compound & space group & system & functional & remark & density of states within about 0.4 eV of the Fermi level [states/eV per atom] \\
\hline
TaMoSe4 & - & 2D form & r2SCAN meta-GGA & doubtful & 0.455 \\
hexagonal NaPt3B & P6/mmm & - & DFT-LDA & - & 0.289 \\